- GdLi8O6 (R-3): r²SCAN ρλ figure of merit along the worst transport axis 43.0 ×10⁻¹⁶ Ω m², spin polarization of the current 100 %
- Sr2Ca5Sn3N2 (Cmmm): r²SCAN number of 5s electrons per tin atom in filled states 1.7, centre of gravity of the occupied Sn 5s states with respect to the Fermi energy -7.17 eV, number of 5p electrons per tin atom in filled states 3.8, centre of gravity of the occupied Sn 5p states with respect to the Fermi energy -1.78 eV, number of 2p electrons per nitrogen atom in filled states 4.9, centre of gravity of the occupied N 2p states with respect to the Fermi energy -2.08 eV
- AsMgNi (Pnma): r²SCAN E_form -0.50 eV per atom
- AgAuBr2F3 (P-1): r²SCAN E_form -0.85 eV per atom